Calculated properties

crystal	symmetry	case	theory	mean relative phonon linewidth at room temperature (BTE, HSE06, one element's mass changed) [%]	coherence fraction κ_C/κ_L at room temperature (HSE06 phonon BTE, one element's mass changed) [%]	four-phonon scattering fraction for heat-carrying phonons at room temperature (BTE, HSE06, one element's mass changed) [%]	phonon mean free path at 50% cumulative lattice thermal conductivity at room temperature (BTE, HSE06, one element's mass changed) [nm]
Sc2SiS	I41/amd	temperature: 300, mass of: S, mass: 80.0	Boltzmann equation in the hybrid HSE06, with S's mass set to 80	0.53	2.17	14.4	35.1